First-principles data

At the r²SCAN level, AgCuAl2 (I-4m2, No. 119) (remark: doubtful) shows a resistivity times mean free path, ρλ (along c) of 9.422 10⁻¹⁶ Ω m². According to r²SCAN, CaIn2Ga2 (P-3m1, No. 164) has a resistivity times mean free path, ρλ (along c) of 17.86 10⁻¹⁶ Ω m². At the GGA-PBEsol level, BaNi3Cu2 (P6/mmm, No. 191) (remark: doubtful: two programs disagree under PBEsol) shows a resistivity times mean free path, ρλ (along c) of 21.00 10⁻¹⁶ Ω m². At the GGA-PBEsol level, SrAg2Si2 (I4/mmm, No. 139) (using the SrAg2Zn2 cell parameters) shows a resistivity times mean free path, ρλ (along c) of 10.93 10⁻¹⁶ Ω m². According to r²SCAN, Y2Al2Se (R-3m, No. 166) has a resistivity times mean free path, ρλ (along c) of 28.82 10⁻¹⁶ Ω m². According to GGA-PBEsol, TaSb2 (P4/nmm, No. 129) (using the HfSb2 cell parameters) has a resistivity times mean free path, ρλ (along c) of 29.96 10⁻¹⁶ Ω m². According to r²SCAN, LaAu2ZnAl2 (P-3m1) (on the lattice of LaAu2ZnGa2) has a resistivity times mean free path, ρλ (along c) of 20.30 10⁻¹⁶ Ω m². According to GGA-PBEsol, SrRh2Sn2 (I4/mmm) (on the lattice of SrAg2Sn2) has a resistivity times mean free path, ρλ (along c) of 21.12 10⁻¹⁶ Ω m². According to r²SCAN, Sr2Al3Sn (R-3m, No. 166) has a resistivity times mean free path, ρλ (along c) of 16.27 10⁻¹⁶ Ω m². At the GGA-PBEsol level, TiMoC (R-3m, No. 166) shows a resistivity times mean free path, ρλ (along c) of 23.87 10⁻¹⁶ Ω m². At the r²SCAN level, PdNiGe (P4/nmm, No. 129) shows a resistivity times mean free path, ρλ (along c) of 30.84 10⁻¹⁶ Ω m². At the r²SCAN level, 1T-SiTe2 (P-3m1, No. 164) (using the AsTe2 cell parameters) shows a resistivity times mean free path, ρλ (along c) of 9.431 10⁻¹⁶ Ω m². According to r²SCAN, Sn2Te (P63/mmc, No. 194) has a resistivity times mean free path, ρλ (along c) of 19.16 10⁻¹⁶ Ω m². According to r²SCAN, Ca2AgY (P4mm, No. 99) (using the Ca2MgY cell parameters) (remark: doubtful) has a resistivity times mean free path, ρλ (along c) of 14.43 10⁻¹⁶ Ω m². According to r²SCAN, Zr2AuAl3 (R-3m, No. 166) has a resistivity times mean free path, ρλ (along c) of 18.84 10⁻¹⁶ Ω m². According to r²SCAN, BaCaAgAu2 (I-4m2, No. 119) has a resistivity times mean free path, ρλ (along c) of 14.11 10⁻¹⁶ Ω m².